First-principles data

Within r2SCAN meta-GGA, Ba2 Pd2 Sr1 [Immm, no. 71] is found to have a field gradient Vzz (Ba) of 1.96 ×10²¹ V/m², a field gradient's asymmetry (Ba) of 0.66, a quadrupole coupling size (Ba) of 11.2 MHz, a highest NQR line (Ba) of 5.99 MHz, a field gradient Vzz (Sr) of 10.7 ×10²¹ V/m² and a field gradient's asymmetry (Sr) of 0.19.